Computed values

formula & symmetry & method & static index of refraction (electronic only) & high-frequency dielectric constant & real part of the complex refractive index at 589 nm & double refraction at long wavelengths & 589 nm birefringence & E_onset (direct absorption, α = 1/μm) [eV] \\
\hline
monoclinic Sn₂TeSe₃ & Pm & r2SCAN+rVV10 shifted to the HSE06 gap & 3.44 & 11.8 & 3.72 & 0.168 & 0.115 & 0.76 \\